wurtzite GaN co-doped with Li (4.17% of cation sites) and Ta (4.17% of cation sites), stress-free, Ga44Li2Ta2N48 SQS supercell, one configuration | HSE (remark: this method missed its lab check) | theoretical VBM–CBM gap (counting any defect levels): 3.00 eV